DFT results

ZrNbMo in Imma, neutral Mo_Zr center, relative to the pure elements, supercell of 36 atoms by r2SCAN+D3(BJ) -> formation energy 1.1 eV
TaNbWSi₆ in Fmm2, neutral Ta_Si center (next to 1 Nb, 5 Si, 1 Ta and 3 W), relative to the pure elements, supercell of 27 atoms by rev-vdW-DF2 (remark: doubtful: it includes the strain energy of another functional's geometry) -> formation energy 1.9 eV
Rb₂TeN₂ in C2/c, neutral V_Te center, relative to the pure elements, supercell of 30 atoms by PET-OMat-S (machine-learned potential) -> formation energy 2.6 eV
AgAl₅ in P3m1, neutral Alᵢ center, 48-atom supercell, Al-rich conditions by MS1 (remark: doubtful: it includes the strain energy of another functional's geometry) -> formation energy 2.3 eV